Computed values

Hf3VZn8 in Cm, Al substituting for Zn (site 2 of 4), 1 in 24; BEEF-vdW (remark: doubtful: it includes the strain energy of another functional's geometry); substitution energy: -0.49 eV
Fe2Pd8Al in C2/m; DFT (PBEsol) (remark: without LO-TO splitting); highest zone-center phonon frequency: 266 cm⁻¹
FeNi₄Pd₆Ru in C2/m; SevenNet-l3i5 (machine-learned potential); bulk modulus: 171 GPa
Al₃AsP₂ in Cc; DFT-LDA; volume: 20.8 Å³ per atom
kagome-staircase Ni₃O₈V₂; SOGGA11 (remark: doubtful: it includes the strain energy of another functional's geometry); formation energy: -1.24 eV per atom
Mn₄Nb₅W in P4/mmm; HSE06 hybrid DFT; density of states within about 0.2 eV of the Fermi level: 0.384 states/eV per atom
Bi₂S₃Sb₂Te₃ in P2/m, two-dimensional (2D) nanosheet, 3L; HISS; electron affinity: 4.86 eV
Al₅W in P6₃22; N12; density of states within about 0.4 eV of the Fermi level: 0.190 states/eV per atom
La₄O in R3̄m; HSE12s; density of states within about 0.4 eV of the Fermi level: 0.866 states/eV per atom
kesterite-type Cu₂GeTe₄Zn, Na_Cu (site 2 of 2), sublattice concentration 1/8; optB88-vdW (remark: doubtful: it includes the strain energy of another functional's geometry); substitution energy: -0.99 eV
CuSbSe₃Sn in P2₁/m; DFT (PBEsol); formation energy: -0.26 eV per atom
CdHgPb₂Se₈Sn₄ in P2/m; DFT (PBEsol); volume: 25.9 Å³ per atom
Ir₃Ni in P6̄m2, (112̄0) facet, d_slab = 4.0 Å; r2SCAN meta-GGA; surface energy: 2.90 J/m²
Cs6OTe2 in P-3, Se substituting for Te, 1 in 6; DD-RSH-CAM; computed widest gap near the Fermi level: 3.342 eV; computed gap between filled and empty levels: 3.342 eV
GeSi₇Ti₆Zr₂ in Cm, V_Si⁰ (site 2 of 5), cell size N_atoms = 32; DFT (PBEsol); density of states within about 0.4 eV of the Fermi level: 0.535 states/eV per atom
Cl₆Cs₂NaV in Fm3̄m, Te_Cl, x_Te = 8.33%; HSE06 hybrid DFT; net spin moment of the cell: 3 μB; largest spin moment on one atom: 1.898 μB
BiN₂U₂ in I4/mmm; DFT (PBEsol); net magnetic moment: 0.60 μB per atom
CoRhTiZn in F4̄3m; PET-OMat-S (machine-learned potential); volume: 13.3 Å³ per atom
Ni₃RhTa₂ in Amm2; MACE-MPA-0 (machine-learned potential) (remark: doubtful: the cell and its end members may not have kept one structure); energy of mixing from TaRh2 and TaNi2 in the Immm structure: 7.850 meV/atom
Pb6Sn2S7Se in Pmmm, In substituting for Sn, 1 in 4; r2SCAN meta-GGA; lattice constant a: 4.207 Å; lattice constant b: 8.423 Å; lattice constant c: 11.93 Å; mean distance from the doped site to its 6 nearest neighbours: 2.908 Å; change in volume per atom: -0.251 %
RbGaPH in P3m1, (11-20) surface, 3.9 Å film; r2SCAN+D3(BJ); electron affinity: 1.24 eV
RhTeS2 in R-3m; DFT (PBEsol); density of states within about 0.2 eV of the Fermi level: 0.307 states/eV per atom; mean Fermi velocity: 6.090 10⁵ m/s
AgCl₆Cs₂Lu in Fm3̄m; r2SCAN+rVV10; computed widest gap near the Fermi level: 4.145 eV; computed gap between filled and empty levels: 4.145 eV
AgCo₃Cu₃ in Cm; DFT (PBEsol); volume: 11.8 Å³ per atom